Simulation summary

According to rev-vdW-DF2, atomic oxygen adsorbed as a layer on Si-terminated Mo3Si(110) (1.35 nm² cell) (remark: the surface itself rearranges; may be far too high, as forms that rebuild the surface were set aside) has a work function Φ at 17.0 nm⁻² of 6.03 eV and an average QTAIM (Bader) charge per adsorbate at 17.0 nm⁻² of -1.36 e.
According to binary-encounter-Bethe (BEB) theory on Hartree-Fock orbitals with an ωB97M-V threshold, gaseous Al(allyl)3 (name: tris(allyl)aluminium) (remark: not checked against measurements) has a total electron ionization cross section at 70 eV of 25.2 Å², a total electron ionization cross section at 100 eV of 24.3 Å², a total electron ionization cross section at 200 eV of 18.9 Å², a total electron ionization cross section at 500 eV of 10.9 Å² and a total electron ionization cross section at 1000 eV of 6.59 Å².
At the r2SCAN+rVV10 level, the band of the bend of CH bonded to two C and Hf (mixed with the rock of CH3 bonded to N; the 3rd highest in wavenumber of 6 such; 2 modes per cell) at the reacting site after the step O-H* + HfCp(NMe2)3 → O-Hf(C5H5)(NMe2)2* + HNMe2 on Q³ α-cristobalite SiO2(101) surface (4.9 SiOH nm⁻²) (1.6 nm² cell) (remark: the product may have lower forms) shows a contrib. of named motion to band of 49 %.
According to rev-vdW-DF2//r2SCAN+rVV10, pyridine adsorbed on hydroxylated β-Ga2O3(010), with 5.8 terminal OH and 5.8 bridging OH per nm² (coverage 0.73 per nm², intact) (remark: not checked against measurements) has an E_ads (negative for stable adsorption) of -1.16 eV.
At the transition-state theory on rev-vdW-DF2//r2SCAN+rVV10 level, the reaction Ru(tmm)(CO)3 → Ru(tmm)(CO)2* + CO (Ru(tmm)(CO)3 = tricarbonyl(trimethylenemethane)ruthenium) at a full inhibitor layer of acetylacetone (enol) (bound by Hacac + OH* → C5H7O2* + H2O; 2.8 per nm²), less one molecule per cell, on OH-covered Cu2O(100) (5.6 bridging OH per nm²), a model for native Cu oxide (1.43 nm² cell, gas at 10 Pa) (remark: not checked against measurements; from a constrained structure, not a true saddle; with estimated vibrations) shows an E_a(from adsorbed state, 250 °C) in the Arrhenius rate law of 1.83 eV, a base-10 logarithm of the unimolecular rate constant from the adsorbed state in s⁻¹ at 250 °C of -5.3, a decadic logarithm of the reverse reaction rate constant, k in s⁻¹, at 250 °C of 8.4 and a log10 of the reaction probability at 250 °C of -18.9.
At the optB88-vdW//rev-vdW-DF2 level, SiCl4 on tetragonal MoSi2(112) with Si termination (remark: the same calculation in rev-vdW-DF2 missed its lab check) shows an adsorption energy (negative values indicate binding) of -0.52 eV and a ΔE_f (vs. HCl(g), SiH4(g), H2(g)) of -3.77 eV.
At the ωB97M(2)//PBE0-D3(BJ) level, gaseous CoCl2(NCMe) (NCMe: acetonitrile) shows a ΔE(BS doublet − quartet) of 65.6 kJ/mol.
According to one-shot HSE06 on r2SCAN+rVV10 orbitals and geometries, a free-standing α-Al2O3(01-12) slab (corundum, R-3c) with 8 cation layers (indexed on a 4.8 × 4.8 × 13.0 Å cell, with 1 H2O taken up on each face per 24 Å² cell) (remark: not checked against measurements) has an energy relative to bulk corundum (α phase, R-3c) and isolated H2O at 0 K of 158.4 meV per cation.
At the ωB97M-V/SMD//B3LYP-D4 with no outer waters level, the monocation [Co(NO2)(H2O)4]⁺ in water solution (distorted octahedral, quartet, ligand bound by 2 O; ligand, in any protonation state: nitrite) shows a WBI between Co and the ligand's donor O of 0.18, a smallest Co–O(water) Wiberg bond index (WBI) of 0.15 and a maximum Co–OH₂ Wiberg bond index of 0.17.
According to HSE06, a fluorine substitutional on carbon paired with the silicon vacancy in 4H-CSi (P63mc) (on the hexagonal site of C and the quasi-cubic site of Si, net spin 1 μB at charge 0 and 0 μB at charge -1) has a trap level E_t − E_v (0/1-) of 2.04 eV and a trap depth E_c − E_t (0/1-) of 1.11 eV.
According to ωB97M-V//ωB97X-D3(BJ), gaseous SnF3Br (name: bromotrifluorotin) has a Sn 5s character of the excess-electron orbital in the relaxed anion of 39 %, a Br 4p character of the excess-electron orbital in the relaxed anion of 27 %, a F 2p character of the excess-electron orbital in the relaxed anion of 17 %, a Sn 5p character of the excess-electron orbital in the relaxed anion of 12 % and an RMS radius of the excess-electron orbital in the relaxed anion of 2.1 Å.
According to ωB97M-V//PBE0-D3(BJ), the gas-phase reaction Zr(NEt2)4 + H2S → Zr(NEt2)3(SH) + HNEt2 (remark: not checked against measurements) has a ΔH_rxn at 298 K of -55.2 kJ/mol, a ΔG_rxn at 298 K and 1 bar of -64 kJ/mol, a ΔG_rxn at 500 K and 1 bar of -72 kJ/mol and a ΔG_rxn at 700 K and 1 bar of -81 kJ/mol.
According to rev-vdW-DF2, the band of the antisymmetric N-H stretch of NH2 bonded to Si (one mode per cell) at the reacting site before the step N-MoF5* + NH3 → N-MoF4(NH2)* + HF (earlier: MoF6 binds at N-H and loses F as HF; one surface proton had also moved) on (0001) surface of β-Si3N4 bearing 6.0 NH2 and 6.0 NH per square nanometer (1.5 nm² cell) (remark: not checked against measurements) has an absolute IR intensity A per cell (E-field perpendicular to the surface) of 0.7 km/mol.
At the rev-vdW-DF2 level, a 6-atom iridium nucleus on the surface of monolayer MoSe2 (lowest form found, unreacted with the surface) (remark: the same calculation in r2SCAN+rVV10 missed its lab check; rests on an intact structure that is metastable against reacting with the surface) shows an E_b = [n E_adatom/slab − E_cluster/slab − (n − 1) E_slab]/n of 1.81 eV, an energy cost of splitting off one atom as an isolated adatom of 2.66 eV and a reaction energy for dissociation into adsorbed fragments of 4 and 2 atoms of 4.64 eV.
According to r2SCAN with HSE06 band edges, a germanium substitutional on lithium in LiNbO3-type LiO3Ta (remark: a further charge may be stable) has a highest stable charge state of 3 e and a minimum stable charge q_min of 1 e.
At the HSE06 on r2SCAN geometries level, an In atom (with a share of the trapped electrons; neighbours O at 2.13, 2.17, 2.21 and 2.27 Å; nearest metal In at 2.76 Å; 2.05 Å from the defect) at an O vacancy (charge 0; the missing O was bonded to 4 In; nearest metals In at 2.0 Å, In at 2.1 Å, In at 2.5 Å, In at 2.5 Å and Ga at 3.5 Å) in amorphous InGaZnO4 of low density (5.53 g/cm³) (remark: such values missed their lab check, which had only other elements; a learned potential made the glass) shows a ¹¹⁵In C_Q of 253 MHz and a quadrupole asymmetry parameter η of 0.87.